DFT results

At the MACE-MPA-0 (machine-learned potential) level, La3OY in Pm-3m (at 1 GPa) (remark: without LO-TO splitting) shows a highest zone-center phonon frequency of 269 cm⁻¹.
According to rev-vdW-DF2, Rh3In in Pm-3m (on the lattice of Pt3In) (remark: without LO-TO splitting) has a highest zone-center phonon frequency of 181 cm⁻¹.
At the r²SCAN level, Ba2O in P4/nmm (remark: without LO-TO splitting) shows a highest zone-center phonon frequency of 334 cm⁻¹.
At the HSE level, TiV2Ga3 in Cmmm (remark: without LO-TO splitting) shows a highest zone-center phonon frequency of 322 cm⁻¹.
At the GGA-PBEsol level, InAl2P3 in I-4m2 (remark: without LO-TO splitting) shows a highest zone-center phonon frequency of 428 cm⁻¹.
At the r²SCAN level, BaCaBiAsO6 in R3 (on the lattice of BaCaBiSbO6) (remark: without LO-TO splitting) shows a highest zone-center phonon frequency of 622 cm⁻¹.
According to SevenNet-l3i5+D3(BJ) (machine-learned potential), AsAuS2 in Pm (on the lattice of AuPS2) (remark: doubtful: it relaxed to a cell whose proportions differ from the given one's by over 8%; without LO-TO splitting) has a highest zone-center phonon frequency of 450 cm⁻¹.
At the PET-OMat-S (machine-learned potential) level, Zr2NbRuN4 in Pmm2 (remark: without LO-TO splitting) shows a highest zone-center phonon frequency of 670 cm⁻¹.
At the r²SCAN level, CuPt4 in I4/m (+1.6% biaxial strain in the (001) plane, other dimensions held) (remark: without LO-TO splitting) shows a highest zone-center phonon frequency of 167 cm⁻¹.
According to GGA-PBEsol, Ca2VAsO7 in Cm (+1% uniaxial strain along [100]) (remark: without LO-TO splitting) has a highest zone-center phonon frequency of 910 cm⁻¹.
According to r²SCAN, AsIn4PSb2 in R3m (at 1.5 GPa) (remark: without LO-TO splitting) has a highest zone-center phonon frequency of 308 cm⁻¹.
According to PET-OMat-S (machine-learned potential), YNiCuZn in R3m (remark: without LO-TO splitting) has a highest zone-center phonon frequency of 232 cm⁻¹.